First-principles data

| compound | symmetry | case | method | result |
|---|---|---|---|---|
| SnInO4 | I-4m2 | -2.4% biaxial strain in the (110) plane | r²SCAN | V/N 14.2 Å3/atom |
| orthorhombic gallium vanadate (GaVO4) | Cmcm | -0.75% uniaxial strain along [100] | DD-RSH-CAM | calculated Eg^dir 6.549 eV |